DFT results

r²SCAN gives FePt2 (space group Cmcm) an average Bader charge of Fe of 0.90 e and an average Bader charge of Pt of -0.45 e.
r²SCAN gives TaFeRuZn (space group F-43m) an average Bader charge of Ta of 1.10 e, an average Bader charge of Fe of -0.15 e, an average Bader charge of Ru of -1.06 e and an average Bader charge of Zn of 0.10 e.
r2SCAN+rVV10 predicts that C4H2OS4 (space group P21/c) has an average Bader charge of C of 0.01 e, an average Bader charge of H of 0.11 e, an average Bader charge of O of -1.19 e and an average Bader charge of S of 0.23 e.
r²SCAN predicts that Cu2FePd5 (space group Fmm2, orthorhombic) has an average Bader charge of Fe of 0.81 e, an average Bader charge of Pd of -0.26 e and an average Bader charge of Cu of 0.24 e.
r²SCAN predicts that Cu2O4Zn (space group Pbcm, orthorhombic) has an average Bader charge of Cu of 1.31 e, an average Bader charge of Zn of 1.41 e and an average Bader charge of O of -1.01 e.
r²SCAN predicts that ErZn2 (space group Imma, orthorhombic) has an average Bader charge of Er of 1.53 e and an average Bader charge of Zn of -0.77 e.
r²SCAN predicts that CuLa2 (space group Cmcm, orthorhombic) has an average Bader charge of La of 0.68 e and an average Bader charge of Cu of -1.36 e.
r²SCAN gives N2PSiTi4 (space group P-6m2, hexagonal) an average Bader charge of Ti of 1.56 e, an average Bader charge of Si of -1.15 e, an average Bader charge of P of -1.35 e and an average Bader charge of N of -1.87 e.
r²SCAN gives FrSbF6 (space group R-3) an average Bader charge of Fr of 0.98 e, an average Bader charge of Sb of 3.40 e and an average Bader charge of F of -0.73 e.
r²SCAN gives Ir2FeAl (space group P4/mmm) an average Bader charge of Ir of -1.55 e, an average Bader charge of Fe of 0.85 e and an average Bader charge of Al of 2.25 e.
r²SCAN predicts that MoO8Sc2Zr (space group Cmmm, orthorhombic) has an average Bader charge of Sc of 2.14 e, an average Bader charge of Zr of 2.70 e, an average Bader charge of Mo of 2.92 e and an average Bader charge of O of -1.24 e.
r²SCAN predicts that BaInRhZn (space group R3m, rhombohedral) has an average Bader charge of Ba of 1.20 e, an average Bader charge of Rh of -1.09 e, an average Bader charge of Zn of -0.01 e and an average Bader charge of In of -0.11 e.
r²SCAN gives Au2BaF8 (space group I-4, tetragonal) an average Bader charge of Ba of 1.79 e, an average Bader charge of Au of 1.55 e and an average Bader charge of F of -0.61 e.
r2SCAN+U gives Fe2Li3O6 (space group C2/m, monoclinic) an average Bader charge of Li of 0.90 e, an average Bader charge of Fe of 1.97 e and an average Bader charge of O of -1.11 e.
r2SCAN+U gives Cu3F8Ga (space group P2_1, monoclinic) an average Bader charge of Cu of 1.25 e, an average Bader charge of Ga of 2.19 e and an average Bader charge of F of -0.74 e.
r2SCAN+U+rVV10 gives MgMnCl6 (space group C2) an average Bader charge of Mg of 1.73 e, an average Bader charge of Mn of 1.66 e and an average Bader charge of Cl of -0.57 e.